Calculated properties

formula; space group; theory; result
tetragonal Pd₉InAl₂; P4/mmm; r²SCAN; "distance between the nearest palladium and aluminum atoms 2.71 Å; minimum Pd–Pd interatomic distance 2.72 Å; distance between the nearest palladium and indium atoms 2.77 Å"
monoclinic Cs₂BaCeSe₄; P2/m; r2SCAN+rVV10; "distance between the nearest cerium and selenium atoms 2.83 Å; distance between the nearest barium and selenium atoms 3.22 Å; distance between the nearest cesium and selenium atoms 3.52 Å"